DFT results

When CoZnO$_{2}$ (space group P-4m2) is calculated with DFT (PBEsol), the maximum site-projected spin moment is 2.096 μ_B.
We ran DFT (r2SCAN) on CoNi2F6 (space group P42/mnm) and found that its maximum site-projected spin moment is 2.750 μ_B.
When Sr$_{4}$La$_{2}$Mn$_{6}$O$_{13}$ (space group Fmmm) is calculated with PBE+U, the maximum site-projected spin moment is 4.390 μ_B.
We ran DFT (PBE) on InFe2GaO6 (space group P-3m1) (+1.5% biaxial strain in the (10-10) plane) and found that its maximum site-projected spin moment is 3.598 μ_B, its strain energy is 2.704 meV per atom and its ⟨σ$_{∥}$⟩ (tension positive) is 2.609 GPa.
We ran DFT (PBE) on SrMn$_{9}$Ge$_{2}$ (space group I4$_{1}$/amd) and found that its maximum site-projected spin moment is 2.770 μ_B.
We ran HSEsol on Li$_{2}$CoSnS$_{4}$ (space group Fmm2) and found that its maximum site-projected spin moment is 2.478 μ_B.
When AuCrO$_{2}$ (space group R-3m) is calculated with DFT (PBEsol), the maximum site-projected spin moment is 2.868 μ_B.
We ran PBE+U on KNiSi$_{2}$O$_{6}$ (space group C2/c) and found that its maximum site-projected spin moment is 1.700 μ_B.
When Sc₂BiTiO₆ (space group R3, rhombohedral) is calculated with HSEsol, the maximum site-projected spin moment is 0.505 μ_B.
When a 2D form of copper(II) chloride (CuCl$_{2}$) (+0.5% in-plane biaxial strain) is calculated with DFT (PBE), the maximum site-projected spin moment is 0.490 μ_B.
When a 2D form of NiIBr is calculated with DFT (PBEsol), the maximum site-projected spin moment is 1.257 μ_B.
We ran HSE03 on Na$_{2}$VAlO$_{4}$ (space group C2/m) (AFM, alternating (110) planes) and found that its maximum site-projected spin moment is 1.544 μ_B.